Calculated properties

* rock-salt ScSe (Fm-3m): Meep, on r²SCAN 365 nm extinction ratio as a wire-grid polarizer 5.2 dB, wire-grid transmittance T at λ = 365 nm 82 %
* cubic PbTe2 (lead telluride) (Pa-3): r²SCAN+rVV10 bulk modulus K 35 GPa
* triclinic Si4As2O11 (P1): G0W0 from r²SCAN (with r²SCAN's spin-orbit coupling added) smallest direct bandgap in single-shot GW (G₀W₀) with spin–orbit effects 8.37 eV, calculated direct QP gap minus fundamental QP gap (G_0W_0, SOC included) 0.09 eV
* orthorhombic InSbSe3 (Pnma): a thermal average over PBEsol's bands (fitted to HSE06's, with spin-orbit coupling) m*_cond (electrons, HSE06 bands) 0.369 mₑ
* (010)-oriented orthorhombic MnGe3O8 surface (Cmmm): r2SCAN surface energy σ 1.08 J/m²
* KSr3Ti2Ta2O12 (P4/mmm): r2SCAN modulus of rigidity 118 GPa, Young's modulus E 294 GPa
* monoclinic RaSc2O4 (radium scandium oxide) (C2/c): TASK calculated difference between the minimum direct gap and the fundamental gap with the TASK functional 0.00 eV
* orthorhombic Ta2O3Cl3 (Cmmm): HSE06 atomic volume 24.7 Å^3/atom
* trigonal BaMg2Bi2 intermetallic (P-3m1), start: r²SCAN: GW (G0W0 from r²SCAN) calculated bandgap energy 1.36 eV
* Lu2CrSbO7 (C2/c): r²SCAN+U formation enthalpy -2.94 eV atom⁻¹
* monoclinic Lu2MoO6 (lutetium molybdenum oxide) (C2/c): r²SCAN+U calculated smallest direct gap 2.13 eV
* gadolinium orthoferrite (GdFeO3), (010) facet: r2SCAN IP 5.44 eV